Compound, Space group, Method, Remark, Result
orthorhombic La2SiP, "Cmcm, #63", hybrid DFT (HSE06), the crystal is unstable, energy given off in reacting with ice 3.57 eV per molecule
triclinic Ca2La8Cr5Ti5O30, "P-1, #2", r2SCAN+U, the crystal is unstable, energy given off in reacting with ice 1.36 eV per molecule
Sr2La2O5, C2/m, DFT (r2SCAN), the crystal is unstable, energy given off in reacting with ice 1.40 eV per molecule
Y4Al2O, I4/mmm, DFT (r2SCAN), the crystal is unstable, energy given off in reacting with ice 7.26 eV per molecule
orthorhombic MgVO3, "Cmcm, #63", r2SCAN+U, -, energy given off in reacting with ice 0.30 eV per molecule
Sr5P8, C2/m, DFT (r2SCAN), -, energy given off in reacting with ice 1.33 eV per molecule; mass that the first step takes up from ice 3.8 %
YCrO3, Pnma, r2SCAN+U, -, energy given off in reacting with ice 0.08 eV per molecule
Ca3LaCr2Ti2O12, P1, r2SCAN+U, the crystal is unstable, energy given off in reacting with ice 1.38 eV per molecule
MgAl10O16, R3m, DFT (r2SCAN), the crystal is unstable, energy given off in reacting with ice 0.50 eV per molecule
cubic Zr3NbO, "Pm-3m, #221", DFT (r2SCAN), the crystal is unstable, energy given off in reacting with ice 6.25 eV per molecule
triclinic CrV(P2O7)2, "P1, #1", r2SCAN+U, the crystal is unstable, energy given off in reacting with ice 0.88 eV per molecule
SrV4O10, P-1, r2SCAN+U, -, energy given off in reacting with ice 0.00 eV per molecule
monoclinic Al4SiO8, "C2/m, #12", DFT (r2SCAN), the crystal is unstable, energy given off in reacting with ice 1.10 eV per molecule
tetragonal Y2Cr2O7, "I41/a, #88", r2SCAN+U, the crystal is unstable, energy given off in reacting with ice 0.17 eV per molecule
columbite MgNb2O6, -, hybrid DFT (HSE06), -, energy given off in reacting with ice 0.00 eV per molecule